r2SCAN gives F on the O site in monoclinic hafnium(IV) oxide (space group P21/c, no. 14) (charge state -1, 3-fold coordinated O site, C1 symmetry) a ⟨d(F–Hf)⟩ over 2 Hf neighbors of the defect F of 2.199 Å and a total spin moment m_spin of 0 μB.